Computed values

Q: What does r2SCAN meta-GGA give for a (V_N + 2H) defect near the interface of Si₃N₄ with the Si(001) substrate (within non-crystalline Si₃N₄, 0.3 Å from interface no. 1) (remark: one site in one model; one charge is only metastable; the glass itself may hold the carrier; the passivant doesn't stay bonded at the defect; a nearby site is lower; a lower state of another sort isn't counted; includes a wider rearrangement of the stack; the same calculation in HSE06 missed its lab check)?
A: The thermodynamic transition level ε(+1/0) relative to the Si valence band maximum is 1.56 eV and the thermodynamic transition level ε(0/-1) relative to the Si valence band maximum is -0.19 eV.

Q: What does HSE06 on r2SCAN+rVV10 geometries give for La dopant on the Hf site at the 180° (010) domain wall in orthorhombic Pca2_1 HfO₂ (tetragonal pattern kept, polar layers in register, +1% biaxial strain across the polar axis, charge -1, defect at (0, 0, 0) of the non-polar parent cell, one defect per 53 Å² of wall) (remark: not checked against measurements; uncorrected for its images' field, which can attract the wall)?
A: The E_bind (defect–wall, positive when attractive) is 0.187 eV and the absolute difference in defect energy between the two domains is 0.001 eV.

Task: estimate the r2SCAN meta-GGA result for an oxygen–vacancy defect pair (OAs–VGa) in cubic gallium(III) arsenide (charge 0, C3v symmetry, local vibrational mode: the only one, 2-fold degenerate) (remark: a nearby empty level may soften the modes too much; another spin is lower in r2SCAN).
Answer: ν_harm(¹⁸O) − ν_harm(¹⁶O) for isotopic substitution of the defect O -21.8 cm-1

Q: What does ωB97M(2) with measured sublimation enthalpies give for the reaction Ni(dmap)2(g) + Si2H6(g) → Ni(s) + 2 SiH3OCH(CH2N(CH3)2)(CH3)(g) (dmap: 1-dimethylamino-2-propoxide) (remark: the same calculation in ωB97M-V missed its lab check)?
A: The reaction enthalpy at 298 K is -1.60 eV.

Task: estimate the rev-vdW-DF2 result for the reaction CH3CNCH3* → CH3NCCH2* + H* on Al/Cu-terminated η2-CuAl(001) (axes b < c < a).
Answer: breaking C-H bond distance at the TS 1.73 Å, magnitude of the imaginary vibrational wavenumber at the saddle point, slab kept rigid 736 cm-1, net Bader charge of the adsorbate at the transition state -1.64 e and zero-point energy contribution to the forward activation barrier -0.18 eV

Q: What does RPBE give for a single Os adatom on W(110) (remark: the same calculation in r2SCAN+rVV10 missed its lab check on barriers)?
A: The lowest-barrier direction's hop activation energy is 0.969 eV.

Task: estimate the HSE06 hybrid DFT result for interstitial Cl in diamond cubic Si (space group Fd-3m) (charge 0, spin 1/2, about C2 symmetry, nucleus: Si with 4 Si at 2.30 to 2.38 Å, 2.37 Å from the atom with the most spin, mean of 2 alike) (remark: the cell is far too small for this state; sensitive to the k-mesh).
Answer: Voronoi spin population of the atom 0.019 electrons, Ns↑ − Ns↓ in the atom's PAW sphere 0.002 electrons, integrated p spin density inside the atomic PAW sphere 0.003 electrons and atomic d spin population ρd (PAW sphere) 0.001 electrons

Q: What does LAK on r2SCAN geometries give for an In atom (neighbours O at 2.03, 2.06, 2.10 and 2.13 Å; nearest metal Zn at 2.96 Å; 4.64 Å from the defect) at an O vacancy holding one H (charge 0; as H on metal; the missing O was bonded to 1 Ga and 3 Zn; nearest metals Zn at 1.6 Å, Ga at 1.8 Å, Zn at 2.2 Å, Zn at 2.7 Å and Zn at 3.5 Å) in amorphous In-Ga-Zn-O (In:Ga:Zn = 1:3:6) (remark: a learned potential made the glass; this form is never the stable one in HSE06)?
A: The Ns↑ − Ns↓ in the atom's PAW sphere is 0.006 electrons, the p component of the local spin magnetization in the PAW sphere is 0.003 electrons and the nd↑ − nd↓ in the atom's PAW sphere is 0.000 electrons.